Simulation summary

r²SCAN on r²SCAN+rVV10 geometries predicts that an O atom (bonded to H and O, and to Cu of the surface; one of 2 alike) of intact adsorbed H2O2 on bare (100)-oriented copper surface (surface coverage 0.99 nm⁻²) (remark: at best metastable, as a reacted form is lower) has a Bader atomic charge q(O) in the electronic ground state of -0.68 e, a Bader atomic charge q(O) in the core-hole final state, hole charge counted of -0.64 e and an increase in the adsorbate's Bader electron population with the core hole (an overestimate of the charge transfer) of 1.01.
DLPNO-CCSD(T)/CBS//B3LYP-D4 plus ωB97M-V/SMD solvation predicts that the aqueous oxidation of the Si-P bond of SiH2(OH)-PH2 (a cluster model of phosphorus-doped silicon) by H2O2 (3 further explicit waters, etchant at 1 mol/L, a second alternative to the lowest path found, multistep oxidation) (remark: this method missed its lab check) has a ΔG‡ at 25 °C (maximum rise in G from the reactants or any prior minimum) of 109.9 kJ/mol.
HSE06 on r²SCAN geometries gives an O atom (bonded to 3 In and 1 Zn at 2.06 to 2.27 Å) in a-InGaZnO (In:Ga:Zn = 3:2:1) (sample 5, generated by quenching, no defect introduced) (remark: such values missed their lab check; a learned potential made the glass) a ¹⁷O quadrupole coupling constant (C_Q) of 3.29 MHz.
DFT-r2SCAN gives a complex of a C interstitial and Al on a lattice site in Si-I (total magnetic moment 0 μB for q = +1 and 1 μB for q = 0, metastable configuration at q = +1) (remark: the same atoms are lower as another defect; one charge would lose its carrier to a band) a configuration-coordinate difference ΔQ between the q = +1 and q = 0 equilibrium geometries of 1.02 amu^½ Å and a largest atom displacement on changing charge state, +1/0 of 0.12 angstrom.